With PBEsol, we obtain for monoclinic hafnium oxide (P21/c) a closest interatomic contact involving hafnium of 2.029 Å. Calculations on hafnium disulfide (P21/c) with LDA yield a closest interatomic contact involving hafnium of 2.451 Å.